DFT results

DFT (PBEsol) run on Ni6RhFe in P-6m2, No. 187, neutral missing Ni atom (v_Ni) (site 1 of 2), 24-atom host supercell finished: electronic density of states near the Fermi level (within about 0.4 eV) = 1.181 states/eV per atom, degree of spin polarisation around EF = -49.73 %, total spin magnetic moment of the cell = 22.21 μ_B, maximum local spin moment = 2.980 μ_B
HSE06 hybrid DFT run on Au2Sr2Ge3 in P2_1/m, No. 11, neutral missing Ge atom (v_Ge) (3-fold site), 28-atom host supercell finished: electronic density of states near the Fermi level (within about 0.4 eV) = 0.303 states/eV per atom